Computed values

We ran DFT (PBEsol) on AlGaNiCu [P4mm, #99] (constrained to the PdNiGaAl lattice) and found that its ρ0λ within the basal plane is 9.928 10⁻¹⁶ Ω m² and its ρλ along the c-axis is 13.20 10⁻¹⁶ Ω m².

When MgTe [P3m1, #156] is calculated with r2SCANh, the calculated electronic band gap is 3.6 eV. Measurements on MgTe (phase not stated) find a band gap of 3.49 eV.